Calculated properties

* InGaAsSb (P3m1), neutral As vacancy (next to 1 Ga and 3 In), 32-atom cell, from the pure elements: DFT-PBEsol (remark: doubtful: it includes the strain energy of another functional's geometry) defect formation enthalpy ΔH<sub>f</sub> 2.55 eV
* rhombohedral Bi (R-3m), neutral V<sub>Bi</sub>, vs. pure elements, 32 atoms/cell: SevenNet-l3i5 (machine-learned potential) defect formation enthalpy ΔH<sub>f</sub> 0.88 eV; vs experiment: Bi (rhombohedral, R-3m): vacancy formation energy 0.35 eV
* HfC (P6<sub>3</sub>mc), neutral V<sub>Hf</sub> (site 1 of 2), C-rich environment, 32 atoms per supercell: DFT-PBE defect formation enthalpy ΔH<sub>f</sub> 7.85 eV
* SnPtS<sub>2</sub>Se<sub>2</sub> (P3m1), neutral Se<sub>Pt</sub>, vs. pure elements, 24 atoms/cell: PBE+D3(BJ) defect formation enthalpy ΔH<sub>f</sub> 1.63 eV
* fluorite-type CoSi<sub>2</sub> (Fm-3m), neutral V<sub>Si</sub>, Si-rich environment, 24 atoms per supercell: PET-OMat-S (machine-learned potential) defect formation enthalpy ΔH<sub>f</sub> 2.10 eV
* GeBi3SbTe7 (P3m1), neutral Te interstitial, 36-atom cell, from the pure elements: SevenNet-l3i5 (machine-learned potential) (remark: doubtful: it includes the strain energy of another functional's geometry) defect formation enthalpy ΔH<sub>f</sub> 1.67 eV
* Ga3AsSb2 (Cm), neutral Ga vacancy (next to 1 As and 3 Sb), 30-atom cell, from the pure elements: WC (remark: doubtful: it includes the strain energy of another functional's geometry) defect formation enthalpy ΔH<sub>f</sub> 2.50 eV
* ordered Ge<sub>0.5</sub>Si<sub>0.5</sub>O<sub>2</sub> (I-4), neutral Ge<sub>Si</sub>, vs. pure elements, 30 atoms/cell: DFT-PBEsol (remark: doubtful: it includes the strain energy of another functional's geometry) defect formation enthalpy ΔH<sub>f</sub> 3.54 eV
* TaP<sub>2</sub> (I4/mmm), neutral B<sub>i</sub>, P-rich environment, 27 atoms per supercell: DFT-PBEsol (remark: doubtful: it includes the strain energy of another functional's geometry) defect formation enthalpy ΔH<sub>f</sub> 2.60 eV
* Zr2GeSiO8 (I-4), neutral O vacancy (next to 1 Si), 24-atom cell, from the pure elements: WC (remark: doubtful: it includes the strain energy of another functional's geometry) defect formation enthalpy ΔH<sub>f</sub> 5.84 eV
* TiSiO<sub>4</sub> (Pnc2), neutral V<sub>Ti</sub>, vs. pure elements, 24 atoms/cell: revPBE (remark: doubtful: it includes the strain energy of another functional's geometry) defect formation enthalpy ΔH<sub>f</sub> 13.72 eV
* GeSi<sub>2</sub>N<sub>4</sub> (P2<sub>1</sub>/m), neutral V<sub>N</sub> (site 2 of 4), vs. pure elements, 28 atoms/cell: SevenNet-0 (machine-learned potential) defect formation enthalpy ΔH<sub>f</sub> 4.12 eV